Simulation summary

Calculations on gaseous Mo(SiH3O)2(acac)2 (acac: acetylacetonate) with ωB97M-V//ωB97X-D3(BJ) (remark: the singlet is spin-contaminated, so the true gap may be twice this) yield a singlet–triplet gap (E_S − E_T) of 34.8 kJ/mol.
With ωB97M-V/SMD//B3LYP-D4, we obtain for the oxidative attack of H2O2 on the In–As bond of the In(OH)2(H2O)–AsH2 cluster model of InAs in water (6 further explicit waters, etchant at 1 mol/L, multistep oxidation) (remark: this method missed its lab check; probably too high, as this functional overestimates saddles with a long O-O bond; includes the metal's uptake of water; the metal may hold too few waters) a relative electronic energy of TS2 (As-O forming, In-As breaking, O-O breaking, H transfer) vs. separated reactants of 28.0 kJ/mol.
Calculations on an O atom (bonded to 3 Ga; 2.48 Å from the defect) at interstitial H (charge -1; as a hydroxyl; nearest metals Ga at 2.3 Å, Ga at 2.6 Å, Zn at 2.6 Å, Ga at 2.7 Å and In at 2.9 Å) in amorphous InGaZnO_x (In/Ga/Zn molar ratio 3/2/1) with r²SCAN (remark: not checked against measurements; a learned potential made the glass; it may ionize in a larger cell; metals trap two of the electrons, and in HSE06 such forms are almost never as stable as charge +1; without the cell's charged background, about 0.2 eV higher per unit of positive charge; with the core hole its sign may differ) yield an initial-state O 1s core-level binding energy shift relative to the O average in the defect-free film of 0.36 eV and an initial-state O 1s core-level shift (CLS) from the same atom's binding energy in the pristine structure of -0.25 eV.
With r²SCAN, we obtain for the rearranged defect that replaces one Al with N in AlOs (space group Pm-3m) (remark: may depend on the cell's size; probably only metastable against splitting into two defects) a distance from the N defect atom to the nearest Al site of the perfect lattice of 1.50 Å.